First-principles data

[hybrid DFT (HSE06)] In2GaAsBi2 [I-4m2], same cell size and shape as In2GaAsSb2 (remark: without LO-TO splitting): highest Γ-point phonon frequency = 215 1/cm